DFT results

AgIn in Pm, #6, -1.6% equibiaxial strain in (001) | LDA | DOS within ~0.2 eV of EF: 0.290 states/eV per atom
A15 Ta3Ge in Pm-3n | GGA-PBE | DOS within ~0.2 eV of EF: 1.085 states/eV per atom
Mo2NiSi4Ti in Pm, #6, uniaxial [100] strain of -3% | LDA (VWN) | DOS within ~0.2 eV of EF: 0.479 states/eV per atom
full-Heusler Co2SnTi | LDA (remark: doubtful) | DOS within ~0.2 eV of EF: 0.891 states/eV per atom